First-principles data

Within r²SCAN, the (10$\bar{1}$7) Sc$_2$SnTe surface (No. 166) is found to have a surface energy of 0.7 J m-2.